Computed values

Crystal	System	Theory	Remark	Fragmentation energy at 0 K [eV]
gas-phase dissociation Mn(MeCp)(CO)⁺ → Mn(MeCp) + CO⁺	-	ωB97M-V//ωB97X-D3(BJ)	not checked against measurements	8.88
gas-phase fragmentation of the SnHI⁻ anion to I⁻ and neutral SnH	-	ωB97M-V//ωB97X-D3(BJ)	not checked against measurements	1.26
gas-phase dissociation Ta(OEt)4⁺ → Ta(OEt)3⁺ + OEt	-	ωB97M-V//ωB97X-D3(BJ)	not checked against measurements; a structure keeps a stray imaginary mode	5.03
the gas-phase dissociation GeHF⁻ → GeH⁻ + F	-	ωB97M-V//ωB97X-D3(BJ)	not checked against measurements	5.11
the gas-phase dissociation MgEtCl⁻ → MgCl⁻ + C2H5	-	ωB97M-V//ωB97X-D3(BJ)	not checked against measurements	1.30
gas-phase dissociation MoO2(NMe2)2⁺ → MoO(NMe2)2 + O⁺	-	ωB97M-V//ωB97X-D3(BJ)	not checked against measurements	12.30
gas-phase dissociation 2-C5F8⁺ → CF3CFCCCF3⁺ + F	parent molecule: octafluoro-2-pentyne	ωB97M-V//ωB97X-D3(BJ)	not checked against measurements	2.04
gas-phase fragmentation [MnO(OH)]⁺ → [MnO]⁺ + OH	-	ωB97M-V//ωB97X-D3(BJ)	not checked against measurements; spin-contaminated	2.76